Simulation summary

Compound  Case  Functional  Remark  Site-projected s spin magnetisation (PAW sphere) [electrons]  p-orbital spin population in the atom's PAW sphere [electrons]
amorphous InGaZnO4 cooled from the melt at 270 K/ps  O atom (neighbours Zn at 1.92 Å (which has 4 O), Zn at 1.97 Å (5 O), Zn at 2.07 Å (5 O), In at 2.13 Å (5 O); 2.47 Å from the defect) at interstitial H (charge 0; as H on metal; nearest metals Zn at 1.8 Å, Ga at 2.0 Å, Zn at 2.7 Å, In at 3.1 Å and Ga at 3.1 Å)  LAK on r2SCAN geometries  a learned potential made the glass; the structure isn't a minimum in HSE06; this form is never the stable one in HSE06  0.003  0.079